Computed values

formula  system  method  remark  harmonic frequency [cm-1]
pristine Si(100) in the p(2×2) asymmetric-dimer structure  band of the rock of CH3 bonded to C (mixed with the rock of CH3 bonded to N; rock of CH2 bonded to C and N; the highest in wavenumber of 4 such; one mode per cell) at the reacting site after the step Hf(NEtMe)4 → Hf(NEtMe)3* + NEtMe*, 1.2 nm² cell  DFT-PBEsol  the product may have lower forms  1202